Simulation summary

When W3HfN2 (space group P4mm, No. 99) is calculated with PET-OMat-S (machine-learned potential), the bulk elastic modulus is 288 GPa. We ran PET-OMAD-S (machine-learned potential) on Bi4PbSnBe2 (space group I-4, No. 82) and found that its bulk elastic modulus is 42 GPa. When Pd4LaCa3 (space group P4/mmm, No. 123) is calculated with GGA-PBEsol, the bulk elastic modulus is 63 GPa. When Al5Rh2Ta (space group I4/mmm, No. 139) (at 6 GPa) is calculated with GGA-PBEsol, the bulk elastic modulus is 186 GPa. We ran MACE-MPA-0 (machine-learned potential) on Fe3W (space group P4/mmm, No. 123) and found that its bulk elastic modulus is 198 GPa. When Fe6GaTl (space group P4/mmm) is calculated with HSE (remark: doubtful: it relaxed to a cell whose proportions differ from the given one's by over 8%), the bulk elastic modulus is 112 GPa. We ran SevenNet-l3i5 (machine-learned potential) on Ag11Mn3 (space group C2/m, No. 12) and found that its bulk elastic modulus is 102 GPa. When C4H14Br2CoN2O6 (space group P21/c) is calculated with r²SCAN, the bulk elastic modulus is 13 GPa.